Computed values

[r²SCAN with spin-orbit coupling in second variation] TaMnNi2 in I-4m2: anisotropy constant K in r2SCAN = 4.53 MJ/m³, anisotropy energy per magnetic atom in r2SCAN = 1.466 meV, orbital moment of the most magnetic atom in r2SCAN = -0.026 μB
[r²SCAN with spin-orbit coupling in second variation] MnZrTe3 in R-3: anisotropy constant K in r2SCAN = -0.07 MJ/m³, anisotropy energy per magnetic atom in r2SCAN = -0.063 meV, orbital moment of the most magnetic atom in r2SCAN = 0.026 μB